Computed values

alpha-GeSe (space group Pnma), Ta on Ge's site by HSE06 (remark: spin-orbit coupling matters here, and is left out; less sure for a partly filled d or f shell) -> transition level below conduction band (0/-1) 0.30 eV
hydroxylated monoclinic HfO2(001) surface (7.6 bridging OH/nm²), N atom (in C11H24HfN3; bonded to 2 C and Hf, and to Hf of the surface) of reacted HfCp(NMe2)3 (turned into C11H24HfN3 (with H from the slab, on Hf and O)), coverage 0.95 per nm² by r2SCAN ΔSCF on r2SCAN+rVV10 geometries (remark: its lab check passed, but had no case like this; other products may be lower) -> core-level N 1s binding energy (from the vacuum level of the adsorbate-free surface, calibrated to one measured line) 403.35 eV